Computed values

Formula; Space group; System; Theory; Result
Y₃C₂; -; (11-20)-cut slab, about 7 Å thick, with Lu for the outermost Y; SG4; D(E) averaged from about 0.2 eV below to about 0.2 eV above EF 0.403 states/eV per atom
MoSi5C6; P3m1; neutral Si vacancy (site 4 of 5), 48-atom cell; BLYP; D(E) averaged from about 0.4 eV below to about 0.4 eV above EF 0.227 states/eV per atom